Simulation summary

| compound | space group | case | theory | transition level above valence band (+2/+1) [eV] | transition level below conduction band (+2/+1) [eV] |
|---|---|---|---|---|---|
| monoclinic HfO₂ | #14 | Re atom occupying a Hf lattice site, overall spin moment 1 μB when the defect charge is +2, 2 μB when it is +1 | DD-r2SCAN | 2.11 | 4.47 |